Computed values

optB88-vdW predicts that BaGa2As2 (space group P21/c) has a calculated energy band gap of 1.19 eV.
PBE0@PBE gives the (10-10) surface of InAlO3 (space group P63/mmc) (8.5 Å film) a calculated energy band gap of 3.72 eV.
PBE+D3(BJ) predicts that a two-dimensional crystal of 1T-hafnium(IV) sulfide (4L) has a calculated energy band gap of 1.08 eV. In the lab, HfS2 (P-3m1) shows a band gap of 1.96 eV (n-type).
r2SCAN+rVV10 gives a two-dimensional crystal of monoclinic WTeSe (space group Pm, monoclinic) (1-layer slab) (remark: doubtful: the gap is so narrow that the bands may be crossed or inverted) a calculated energy band gap of 0.14 eV.